{"formula": "Sn₃GeO₈", "sg": "Immm, #71", "case": "antimony replacing tin (site 2 of 2), 1 of 6 replaced", "xc": "r2SCAN+D3(BJ)", "remark": "doubtful: it includes the strain energy of another functional's geometry", "substitutional energy [eV]": 1.96}
{"formula": "Mg3ZnO4", "sg": "Cmmm", "case": "neutral Zn vacancy, 32-atom cell", "xc": "r²SCAN", "total spin moment m_s of the cell [μ_B]": 2, "largest single-site spin moment (m_max) [μ_B]": 0.217}